{"formula": "Cu2CdSiS4", "sg": "Pmn21", "case": "Bi substituting for S (site 1 of 3), 1 in 16", "xc": "N12-SX", "calculated gap between filled and empty levels [eV]": 0.808, "net spin moment of the cell [μB]": 0.997, "largest spin moment on one atom [μB]": 0.293}
{"formula": "Nb2W2S5Se3", "sg": "P1", "xc": "r2SCAN+rVV10", "lattice constant a [Å]": 3.301, "lattice constant b [Å]": 5.722, "lattice constant c [Å]": 13.00}
{"formula": "ScIn2GaO6", "sg": "R3", "xc": "SevenNet-0 (machine-learned potential)", "energy of formation [eV per atom]": -2.12}
{"formula": "trigonal BaIrGeO6 (11-20)", "sg": "P312", "case": "10.2 Å film", "xc": "HSE06", "remark": "not the ground state; doubtful: it includes the strain energy of another functional's geometry", "surface energy [J/m²]": 0.60}
{"formula": "Li2PbGeSe4", "sg": "I-42m", "case": "(100) surface, 10.3 Å film", "xc": "revTPSS", "remark": "doubtful: it includes the strain energy of another functional's geometry", "surface energy [J/m²]": 0.31}
{"formula": "tetragonal BaZn2InSn (1 0 0)", "sg": "P4/nmm", "case": "4.6 Å film", "xc": "HSE06", "calculated band gap [eV]": 0.00}
{"formula": "V3Mn2Fe", "sg": "P4/mmm", "xc": "PBEsol+DMFT", "largest lasting moment of a d shell in the paramagnet [μB]": 0.904, "largest instantaneous moment of a d shell [μB]": 2.019}
{"formula": "ThOHCl", "sg": "R-3m", "case": "sheet, 3 layers", "xc": "HSE06+D3(BJ)", "ionization potential [eV]": 8.61}
{"formula": "monoclinic Hf2Zr2VSe10", "sg": "C2/m", "case": "atomically thin sheet, 1 layer", "xc": "r2SCAN+D3(BJ)", "cleavage energy [J/m²]": 0.37}
{"formula": "orthorhombic Ir5Rh", "sg": "Amm2", "case": "Ag atom occupying a Rh lattice site, 1 in 6", "xc": "HSE06", "density of states within about 0.4 eV of the Fermi level [states/eV per atom]": 0.935}
{"formula": "trigonal PdAuSnSb", "sg": "P3m1", "xc": "SevenNet-l3i5 (machine-learned potential)", "energy of formation [eV per atom]": -0.31}
{"formula": "tetragonal Fe5Pt2Pd2Ni (1 1 0)", "sg": "P4mm", "case": "7.5 Å film", "xc": "PBEsol", "net moment [μB per atom]": 1.69}